Formula	Symmetry	Method	Bulk over shear modulus	Longitudinal sound speed [km/s]	Transverse sound speed [km/s]	Mean sound speed [km/s]	Debye temperature [K]	Minimum lattice thermal conductivity [W/(m K)]
ordered CdSe<sub>0.25</sub>S<sub>0.75</sub>	R3m	r2SCAN+rVV10	3.87	4.02	1.76	1.99	201	0.48